{"formula": "α-cristobalite SiO2(101) with 4.9 single silanols per nm²", "case": "C atom (in C5O5W; bonded to O and W; C-O 1.14 Å, C-W 2.05 Å; one of 4 alike) of the adsorbed product of the step W(CO)6 → W(CO)5* + CO, coverage 0.61 per nm²", "xc": "r²SCAN ΔSCF on r²SCAN+rVV10 geometries", "remark": "its lab check passed, but had no case like this; the product may have lower forms", "C 1s BE (vs. E_vac of the adsorbate-free surface, one-point calibration to experiment) [eV]": 292.37}
{"formula": "OH/H-terminated Si(100)-(2×1) (one of each per dimer, all OH on the same side of the dimer row)", "case": "C atom (in a molecule with no bond to the surface; bonded to 3 H and C) of intact adsorbed BuNH2, coverage 0.85 per nm²", "xc": "r²SCAN ΔSCF on r²SCAN+rVV10 geometries", "remark": "the surface is metastable, as it has a lower form", "C 1s BE (vs. E_vac of the adsorbate-free surface, one-point calibration to experiment) [eV]": 289.47}
{"formula": "hydroxylated α-Al2O3(0001) (15.3 bridging OH/nm²)", "case": "C atom (in a molecule with no bond to the surface; bonded to H and 2 C; one of 5 alike) of intact adsorbed benzaldehyde, coverage 0.73 per nm²", "xc": "r²SCAN ΔSCF on r²SCAN+rVV10 geometries", "remark": "its lab check passed, but had no case like this; less sure, as electrons probably drifted into a level that the hole pulls down", "C 1s BE (vs. E_vac of the adsorbate-free surface, one-point calibration to experiment) [eV]": 289.60}
{"formula": "a-Si3N4 with 4.3 NH2/nm² and 4.3 NH/nm²", "case": "C atom (in a molecule with no bond to the surface; bonded to H, O and 2 C) of intact adsorbed iPrOH, coverage 0.86 per nm²", "xc": "PBEsol ΔSCF on r²SCAN+rVV10 geometries", "remark": "its lab check passed, but had no case like this; one small patch, and a learned potential made the glass; the surface is metastable, as it has a lower form", "C 1s BE (vs. E_vac of the adsorbate-free surface, one-point calibration to experiment) [eV]": 290.78}
{"formula": "fluorinated m-HfO2(-111) slab with 18.3 F atoms per nm² of surface", "case": "C atom (bonded to O and 2 C) of intact adsorbed acetone, coverage 0.76 per nm²", "xc": "r²SCAN ΔSCF on r²SCAN+rVV10 geometries", "remark": "its lab check passed, but had no case like this; the surface is metastable, as it has a lower form; a bond of the surface opens; less sure, as electrons probably drifted into a level that the hole pulls down", "C 1s BE (vs. E_vac of the adsorbate-free surface, one-point calibration to experiment) [eV]": 295.08}
{"formula": "bare AlN(10-10)", "case": "C atom (bonded to O and Mo, and to N of the surface; C-O 1.29 Å, C-Mo 2.20 Å, C-surface N 1.44 Å) of intact adsorbed Mo(CO)6, coverage 1.08 per nm²", "xc": "HSE06 ΔSCF on r²SCAN+rVV10 geometries", "remark": "its lab check passed, but had no case like this; a bond of the surface opens; less sure, as electrons probably drifted into a level that the hole pulls down", "C 1s BE (vs. E_vac of the adsorbate-free surface, one-point calibration to experiment) [eV]": 291.44}